| crystal | case | functional | result |
|---|---|---|---|
| corundum (aluminum(III) oxide) | nearest-neighbor V_O–Y_Al pair, charge +2, atom: Al with 5 O at 1.76 to 1.93 Å, 2.2 Å from the defect | DFT-r2SCAN | ground-state partial charge on aluminum from Bader analysis 2.46 e; change in Al Bader charge relative to the perfect crystal -0.05 e |
| sinoite (disilicon dinitride oxide) | nearest-neighbor C_N–Al_Si pair, charge 0, atom: Al with 1 O at 1.69 Å, 2 N at 1.81 to 1.83 Å and 1 C at 1.96 Å, part of the defect | DFT-r2SCAN | ground-state partial charge on aluminum from Bader analysis 2.42 e |